Calculated properties

According to DFT (r2SCAN), Li2BaPb [Pmmn] has a calculated VBM–CBM gap of 0.0 eV.
According to an optimally tuned hybrid (PBE-based, with a spin-orbit correction), TaK3Se2S2 [Fmm2, No. 42] has a calculated smallest vertical gap minus fundamental gap at the optimally tuned hybrid level of 0.00 eV.
At the anisotropic Eliashberg theory in PBEsol level, PtRa [P63/mmc, No. 194] shows an anisotropic Eliashberg Tc of 0.0 K.
According to r²SCAN, for one domain at 0 K, In2Zn3O6 [R3m, No. 160] has an abs(d33) of 3.9 pC/N.
According to hybrid DFT (HSE06), MnNiCu2O6 [R3, No. 146] has a magnetization M of 0.1 Bohr magnetons per atom.
At the DFT (r2SCAN) level, LiCaOsH6 [I-4m2] shows a ρ_calc of 4.51 g/cc, a decomposition energy ΔEd (compound minus competing phases) of 171 meV/atom and a cohesive energy of 3.21 eV per atom.
According to DFT (r2SCAN), Mo2RuSe4 [P-1, No. 2] has a mean atomic volume of 22 A^3/atom.
According to r²SCAN+rVV10, PbCN2 [Pnma] has a me* of 0.51 m₀.
At the DFT (r2SCAN) level, CoLaGe3 [I4mm, No. 107] shows a ρ(300 K) of 26 micro-ohm cm.
According to r²SCAN+D4, BiLi3Se2Br2 [P3m1, No. 156] has a mean atomic volume of 25 A^3/atom.
According to DFT (r2SCAN), CuNiTbSi6 [Cmcm, No. 63] (remark: 4f levels left out) has a calculated VBM–CBM gap of 0.0 eV.
According to linear response in r²SCAN, TiGeSi [Cmcm, No. 63] has an electron-phonon coupling constant of 0.18.